Simulation summary

According to DFT-HSE06, substitutional nitrogen on the oxygen site next to substitutional nitrogen on the oxygen site in theta-Al2O3 (charge +1, spin 1/2, on the O site with 3 Al at a mean 1.79 Å and the O site with 3 Al at a mean 1.79 Å, about C2h symmetry, nucleus: O with 3 Al at 1.75 to 1.89 Å, 2.98 Å from the atom with the most spin, mean of 4 alike) (remark: this charge is never the stable one) has a principal ¹⁷O hyperfine value (smallest in size) of -1.83 MHz, a principal ¹⁷O hyperfine value (middle in size) of -1.86 MHz, a principal ¹⁷O hyperfine value (largest in size) of -7.86 MHz and a core-polarization part of the isotropic ¹⁷O hyperfine coupling of 1.37 MHz.

According to DFT-HSE06, substitutional vanadium on the zirconium site in monoclinic ZrO2 (charge 0, spin 1/2, about C1 symmetry, nucleus: O with 3 Zr at 2.14 to 2.34 Å and 1 V at 2.23 Å, 2.23 Å from the atom with the most spin) has a principal ¹⁷O hyperfine value (smallest in size) of -1.02 MHz, a principal ¹⁷O hyperfine value (middle in size) of 3.48 MHz, a principal ¹⁷O hyperfine value (largest in size) of 5.71 MHz and a core-polarization part of the isotropic ¹⁷O hyperfine coupling of -0.46 MHz.

At the DFT-HSE06 level, substitutional strontium on the hafnium site next to substitutional tantalum on the hafnium site in HfO2 in Pca2_1 (charge -2, spin 1/2, about C1 symmetry, nucleus: O with 3 Hf at 2.12 to 2.28 Å and 1 Ta at 2.15 Å, 2.15 Å from the atom with the most spin) (remark: the electron may be partly the host's own) shows a principal ¹⁷O hyperfine value (smallest in size) of 4.37 MHz, a principal ¹⁷O hyperfine value (middle in size) of -5.23 MHz, a principal ¹⁷O hyperfine value (largest in size) of 5.52 MHz and a core-polarization part of the isotropic ¹⁷O hyperfine coupling of 1.29 MHz.